First-principles data

## LaCm(PO4)2 in I-4m2, #119
r2SCAN results
μ_Cm: 6.51 μ_B

## KFeUS3 in Cmcm
r2SCAN results
magnetic moment at the Fe site: 2.92 μ_B
magnetic moment at the U site: -2.04 μ_B

## full-Heusler HfMnRh2
r2SCAN results
magnetic moment at the Hf site: -0.03 μ_B
magnetic moment at the Mn site: 4.10 μ_B
magnetic moment at the Rh site: 0.40 μ_B

## CrF4 (chromium tetrafluoride) in P21/c, #14
r²SCAN+U+rVV10 results
magnetic moment at the Cr site: 1.60 μ_B

## RaCe2EuO6 in Pmc21
r2SCAN results
magnetic moment at the Ce site: 0.18 μ_B
magnetic moment at the Eu site: 6.49 μ_B

## Zr3Fe20B6 in Fm-3m
r2SCAN results
magnetic moment at the B site: -0.21 μ_B

## Ce6NbO12 in R-3, #148
r²SCAN+U results
magnetic moment at the Ce site: 0.78 μ_B

## Au(O2)F4 in P-1, #2
r²SCAN+rVV10 results
magnetic moment at the Au site: -0.05 μ_B
magnetic moment at the O site: 0.33 μ_B

## Fe2CoNi8 in C2/m, #12
r2SCAN results
magnetic moment at the Fe site: 3.06 μ_B
magnetic moment at the Co site: 2.09 μ_B

## Co2NiIr in P2/m, #10
r2SCAN results
magnetic moment at the Ni site: 0.66 μ_B
magnetic moment at the Ir site: 0.60 μ_B

## CsRbTcF6 in P-31c, #163
r2SCAN results
magnetic moment at the Tc site: 1.74 μ_B
magnetic moment at the F site: 0.07 μ_B

## FeGa4Al in I4/mcm, #140
r2SCAN results
magnetic moment at the Fe site: 1.74 μ_B

## KCuMnCl6 in C2, #5
r²SCAN+U+rVV10 results
magnetic moment at the Cu site: 0.58 μ_B
magnetic moment at the Mn site: 3.76 μ_B

## BaRh(PO4)2 in C2/m, #12
r2SCAN results
magnetic moment at the Rh site: 0.43 μ_B

## Na2Sc2PaS6 in C2/m, #12
r2SCAN results
magnetic moment at the Pa site: 0.87 μ_B

## Ag2MoCl6 in P-1
r²SCAN+U+rVV10 results
magnetic moment at the Mo site: 1.49 μ_B

## Ba2LaThO6 in P21/c, #14
r2SCAN results
magnetic moment at the La site: 0.04 μ_B
magnetic moment at the Th site: 0.07 μ_B

## LiPaI4 in C2/m
r²SCAN+rVV10 results
magnetic moment at the Pa site: 1.57 μ_B

## Mn3O5F in C2/m, #12
r²SCAN+U results
magnetic moment at the F site: 0.04 μ_B

## Ti2VCoIr2Al2 in P-4m2
r2SCAN results
magnetic moment at the V site: 2.11 μ_B
magnetic moment at the Co site: 1.47 μ_B

## Ni3Ir in Cmmm
r2SCAN results
magnetic moment at the Ir site: 0.42 μ_B

## Ba2CeRhO6 in Fm-3m, #225
r2SCAN results
magnetic moment at the Ce site: -0.04 μ_B
magnetic moment at the Rh site: 0.53 μ_B
magnetic moment at the O site: 0.06 μ_B

## V4CrRu3 in Pmmm, #47
r2SCAN results
magnetic moment at the Cr site: -1.43 μ_B

## Cs2KPuBr5 in Cmc21, #36
r²SCAN+U results
magnetic moment at the Pu site: 5.59 μ_B